Compound & Symmetry & Method & Mixing energy relative to AgSbSe and AgAsSe in the Pnma structure [meV per atom] \\
\hline
Ag2SbAsSe2 & Pmn21 & PBEsol & -3.789 \\